With r²SCAN, we obtain for a Zn atom (bonded to 4 O; 3.42 Å from the defect) at an O vacancy (charge +2; the missing O was bonded to 2 Ga and 1 Zn; nearest metals Ga at 2.3 Å, Ga at 2.8 Å, Zn at 3.4 Å and In at 4.0 Å) in amorphous InGaZnO4 of low density (5.24 g/cm³) (remark: not checked against measurements; a learned potential made the glass; without the cell's charged background, about 0.2 eV higher per unit of positive charge; with the core hole its sign may differ) an initial-state Zn 1s core-level shift (CLS) from the mean Zn binding energy in the defect-free film of -0.22 eV and a ΔEB(Zn 1s, initial state) with respect to the same site in the defect-free cell of -0.14 eV.